First-principles data

Si(100)-2×1 fully covered by H–Si–Si–NH2 dimers with the same orientation along the row, reaction BuSH → SBu* + H* (by S-H scission, opening one of the surface's Si-Si bonds; BuSH = butanethiol), lateral cell area: 1.18 nm² | optB88-vdW//r2SCAN+rVV10 (remark: r2SCAN+rVV10 missed its lab check on barriers) | activation barrier (from the adsorbed state) 1.54 eV | transition-state energy (relative to the separated reactants) 0.88 eV
low-density non-crystalline InGaZnO4 (mass density 4.75 g/cm³), Zn atom (neighbours O at 1.97, 2.03, 2.06 and 2.16 Å; H at 1.71 Å; nearest metal In at 2.99 Å; 1.71 Å from the defect) at interstitial H (charge -1; as H on metal; nearest metals Zn at 1.7 Å, In at 1.8 Å, Zn at 2.9 Å, In at 3.2 Å and Ga at 3.3 Å) | LAK on r2SCAN geometries (remark: such values missed their lab check; a learned potential made the glass; usually not the lowest form at this charge; the sign means little, as η is near 1) | quadrupole coupling C_Q of ⁶⁷Zn -14.6 MHz | field-gradient asymmetry η 0.97